First-principles data

Ti3Cr2Si3 (space group P63/mcm) was studied in r2SCAN, where its near-Fermi-level density of states (DOS, window half-width ≈ 0.4 eV) equals 0.698 states/eV per atom.

Within HSE06, SrIrZnGa (space group R3m) is found to have a near-Fermi-level density of states (DOS, window half-width ≈ 0.4 eV) of 0.397 states/eV per atom.

The (100) face of PrMn2Ge2 (space group I4/mmm) (film 3.9 angstroms in thickness) was studied in PBEsol+SOC, where its magnetic moment per atom equals 1.67 μB/atom.

As_{Al}^0 (next to 2 As and 2 Sb) in In4Al4As3Sb5 (space group Fmm2) (pure-element reservoirs, 32-atom supercell) was studied in r²SCAN+D3(BJ), where its formation enthalpy equals 1.95 eV.